We ran r²SCAN on CdInI3 in Cmcm and found that its volume is 37 Å³ per atom.

When Al3RhO6 in No. 2 is calculated with r2SCAN+rVV10, the calculated least direct gap is 2.45 eV.